rVV10 run on MoReTe4 [P-6m2], at 3 GPa finished: a = 3.593 Å, unit cell dimension c = 13.46 Å, mass per unit volume = 8.745 g cm⁻³, ⟨dNN⟩ = 2.735 Å
PBE run on BHf4Mo2N [No. 164], at 8 GPa finished: a = 3.148 Å, unit cell dimension c = 14.34 Å, mass per unit volume = 12.57 g cm⁻³, ⟨dNN⟩ = 2.427 Å, smallest first-neighbour distance of boron = 2.330 Å, maximum first-shell B–neighbour separation r_max = 2.330 Å
PBE run on C2Ge3Si4Sn [No. 8], +1% uniaxial strain along [001] finished: a = 12.40 Å, lattice constant b = 3.583 Å, unit cell dimension c = 9.062 Å, mass per unit volume = 4.483 g cm⁻³, ⟨dNN⟩ = 2.110 Å, smallest first-neighbour distance of tin = 2.249 Å
PBE+D3(BJ) run on MoNbS4 [No. 187] finished: a = 3.223 Å, unit cell dimension c = 11.95 Å, mass per unit volume = 4.898 g cm⁻³, ⟨dNN⟩ = 2.432 Å, smallest first-neighbour distance of molybdenum = 2.414 Å, maximum first-shell Mo–neighbour separation r_max = 2.414 Å